Simulation summary

RuAg₂Zn₅ (space group C2/m, monoclinic), gallium replacing zinc (next to 4 Ru and 8 Zn), 1/20 substitution / r²SCAN / a 5.486 Å / b-axis length 5.487 Å / length of lattice vector c 8.200 Å / avg. dopant–NN distance (12 neighbors) 2.691 Å / ΔV/V (per-atom volumes) 0.252 %